DFT results

1. As3 La1 Th2 (10-1) (C2/m): r²SCAN+rVV10 E_surf 0.97 J m⁻²
2. PtO (P42/mmc), (210) surface: DFT (PBEsol) E_surf 0.94 J m⁻²
3. Hf1 Ni6 Si4 (10-10) (P-6m2), no spin: DFT (r2SCAN) E_surf 2.06 J m⁻²
4. Ba2MgSeO6 (Fm-3m), (311) surface: DFT (r2SCAN) E_surf 0.97 J m⁻²
5. Ba16 Cu32 O31 S1 (100) (Imm2): DFT (r2SCAN) (remark: may be polar) E_surf 0.82 J m⁻²
6. SrMg2N2 (P-3m1), (10-12) surface: DFT (r2SCAN) E_surf 1.05 J m⁻²
7. Ga3AsTeSe2 (Cm), (010) surface: r²SCAN+rVV10 E_surf 0.55 J m⁻²
8. Ti4AlCO2 (P63/mmc), (10-11) surface: DFT (r2SCAN) E_surf 1.88 J m⁻²
9. Nb4 Si3 W1 (310) (I4/mcm): DFT (r2SCAN) E_surf 2.58 J m⁻²
10. Cu5 Pd5 Sm2 (010) (Cmmm): DFT (r2SCAN) E_surf 1.53 J m⁻²
11. Nb1 Ni2 Sc1 Sn2 (100) (I-42d), no spin: DFT (r2SCAN) E_surf 1.94 J m⁻²
12. Ba1 Np1 O4 (100) (Pbcm): DFT (r2SCAN) E_surf 0.88 J m⁻²
13. YLF (213) (I4_1/a): DFT (r2SCAN) E_surf 0.68 J m⁻²
14. ScGe2 (Cmcm), (111) surface: DFT (PBEsol) E_surf 1.14 J m⁻²
15. orthorhombic CaNbO3 (010): DFT (PBEsol) E_surf 1.27 J m⁻²
16. Be8 Cd7 Ge16 P32 Pb1 (211) (I-4): DFT (r2SCAN) (remark: perhaps lowered by a distortion) E_surf 0.69 J m⁻²
17. Ga3AlN4 (Pm), (001) surface: DFT-LDA E_surf 1.99 J m⁻²
18. MnP-type platinum monogermanide (210) (Pnma): r²SCAN+rVV10 E_surf 1.37 J m⁻²
19. Al3 Co7 (101) (C2/m): DFT (r2SCAN) E_surf 2.23 J m⁻²
20. B1 yttrium monotelluride (100): DFT (r2SCAN) E_surf 0.30 J m⁻²
21. S27 Sb17 (010) (P1): DFT (r2SCAN) E_surf 0.15 J m⁻²
22. Ba2 N2 Ni3 (010) (Aea2): DFT (r2SCAN) E_surf 0.63 J m⁻²
23. Mg2 Mn3 O8 (10-10) (P6_3mc): DFT (r2SCAN) E_surf 1.21 J m⁻²
24. Mg1 Rh1 Sc4 (311) (F-43m): DFT (r2SCAN) E_surf 1.27 J m⁻²
25. ordered HgSe0.25S0.75 (110) (Pmn2_1): r²SCAN+rVV10 (remark: perhaps lowered by a distortion) E_surf 0.29 J m⁻²
26. ordered CuGa0.875Al0.125O2 (100) (P1): DFT (r2SCAN) E_surf 0.93 J m⁻²
27. KDyZnSe3 (Cmcm), (130) surface: r²SCAN+rVV10 E_surf 0.48 J m⁻²
28. chalcopyrite CdSnP2 (I-42d), (001) surface: r²SCAN+rVV10 (remark: may be polar) E_surf 0.99 J m⁻²
29. MgSO4·H2O (C2/c), (111) surface: r²SCAN+rVV10 E_surf 0.65 J m⁻²
30. Ge1 Na1 Sb1 (0001) (P6_3mc): DFT (r2SCAN) (remark: may be polar) E_surf 0.62 J m⁻²
31. Cd7 Mg8 Se12 Sn1 Te4 (131) (P1): DFT (r2SCAN) E_surf 0.38 J m⁻²
32. Sr17Cu18ZnP18 (C2), (010) surface: DFT (r2SCAN) E_surf 0.91 J m⁻²